First-principles data

ZrSiS₄ (space group C2/m) by the Wannier-Mott model (on r2SCAN's masses and permittivity) => exciton binding energy in the hydrogenic Wannier model 0.153 eV, Wannier-Mott exciton radius 7.7 angstrom
RbAs₄O₆Br (space group P6/mmm) by the Wannier-Mott model (on r2SCAN's masses and permittivity) => exciton binding energy in the hydrogenic Wannier model 0.441 eV, Wannier-Mott exciton radius 4.4 angstrom
scheelite-type PbMoO₄ by the Wannier-Mott model (on r2SCAN's masses and permittivity) => exciton binding energy in the hydrogenic Wannier model 0.300 eV, Wannier-Mott exciton radius 4.8 angstrom
Sr₃Ga₂Se₆ (space group C2/c) by the Wannier-Mott model (on r2SCAN's masses and permittivity) => exciton binding energy in the hydrogenic Wannier model 0.149 eV, Wannier-Mott exciton radius 8.7 angstrom
LiCa₃NbN₄ (space group Pnna) by the Wannier-Mott model (on r2SCAN's masses and permittivity) => exciton binding energy in the hydrogenic Wannier model 0.312 eV, Wannier-Mott exciton radius 4.2 angstrom
CdZnOF₂ (space group Cc) by the Wannier-Mott model (on r2SCAN's masses and permittivity) => exciton binding energy in the hydrogenic Wannier model 0.302 eV, Wannier-Mott exciton radius 7.3 angstrom
Sn3Te2I2 (space group R-3m) by the Wannier-Mott model (on r2SCAN's masses and permittivity) => exciton binding energy in the hydrogenic Wannier model 0.009 eV, Wannier-Mott exciton radius 59.7 angstrom
Na₃H(OH)₂ (space group C2) by the Wannier-Mott model (on r2SCAN's masses and permittivity) => exciton binding energy in the hydrogenic Wannier model 1.296 eV, Wannier-Mott exciton radius 2.3 angstrom
CaSnSiO5 (space group C2/c) by the Wannier-Mott model (on r2SCAN's masses and permittivity) => exciton binding energy in the hydrogenic Wannier model 0.500 eV, Wannier-Mott exciton radius 4.5 angstrom
CdHTeF (space group P6₃) by the Wannier-Mott model (on r2SCAN's masses and permittivity) => exciton binding energy in the hydrogenic Wannier model 0.068 eV, Wannier-Mott exciton radius 20.7 angstrom
Cd(OH)₂ (space group Cm) by the Wannier-Mott model (on r2SCAN's masses and permittivity) => exciton binding energy in the hydrogenic Wannier model 0.420 eV, Wannier-Mott exciton radius 5.3 angstrom
montroydite (HgO) (space group Pnma) by the Wannier-Mott model (on r2SCAN's masses and permittivity) => exciton binding energy in the hydrogenic Wannier model 0.188 eV, Wannier-Mott exciton radius 6.8 angstrom